DFT results

YGaAl₂N₄ in Pmm2, No. 25, uniaxial strain ε = +1.2% along [010] by r2SCAN → total energy per atom referenced to zero strain 0.748 meV atom⁻¹, uniaxial stress (tension positive) 1.576 GPa
wolframite indium tantalate, under +4.5% shear between [100] and [010] by MACE-MPA-0 (machine-learned potential) → total energy per atom referenced to zero strain 4.188 meV atom⁻¹, shear stress σs 2.442 GPa
monoclinic wolframite scandium niobate, uniaxial strain ε = +2% along [001] by BLYP → total energy per atom referenced to zero strain 2.911 meV atom⁻¹, uniaxial stress (tension positive) 3.999 GPa
2H-tin disulfide in P3̄m1, No. 164, ε = +1.6% along [112̄0], all other strain components zero by rev-vdW-DF2 → total energy per atom referenced to zero strain 1.943 meV atom⁻¹, uniaxial stress (tension positive) 1.837 GPa